First-principles data

## α-Al2O3 [R-3c], C on Al's site next to interstitial O, charge 0, spin 1/2, about C1 symmetry, nucleus: Al with 6 O at 1.81 to 2.08 Å, 1.88 Å from the atom with the most spin
DD-PBE0 on HSE06 geometries results
remark: this charge is never the stable one; the isotropic part lacks core polarization
²⁷Al isotropic hyperfine coupling constant: -17.7 MHz
b(²⁷Al) = (A_∥ − A_iso)/2: 1.10 MHz

## aluminum nitride, substitutional As on the Al site (As_Al), charge -1, spin 1/2, about Cs symmetry, nucleus: Al with 4 N at 1.89 to 1.90 Å, 2.81 Å from the atom with the most spin, mean of 2 alike
PBEsol on HSE06 geometries results
remark: this charge is never the stable one; the isotropic part lacks core polarization
²⁷Al isotropic hyperfine coupling constant: 4.60 MHz
b(²⁷Al) = (A_∥ − A_iso)/2: 2.24 MHz

## α-quartz silica, Al–F complex (Al_Si–F_i), charge +1, spin 1/2, about C1 symmetry, nucleus: Al with 4 O at 1.66 to 1.86 Å, part of the defect, 1.74 Å from the atom with the most spin
PBEsol on HSE06 geometries results
remark: a lower, rearranged state exists; HSE06, which gave the structure, may spread the hole too far; the isotropic part lacks core polarization
²⁷Al isotropic hyperfine coupling constant: -20.1 MHz
b(²⁷Al) = (A_∥ − A_iso)/2: 0.55 MHz

## antiferrodistortive strontium titanate, substitutional Al on the Ti site (Al_Ti), charge +1, spin 1, about C1 symmetry, nucleus: Al with 6 O at 1.87 to 1.94 Å, part of the defect, 1.94 Å from the atom with the most spin
DFT-HSE06 results
remark: some of the distortion may be the host's own; the isotropic part lacks core polarization
²⁷Al isotropic hyperfine coupling constant: -18.2 MHz
b(²⁷Al) = (A_∥ − A_iso)/2: -0.32 MHz